According to DFT-r2SCAN, Th4Si3Te2 in P-6m2, no. 187 has a bulk elastic modulus of 85 GPa.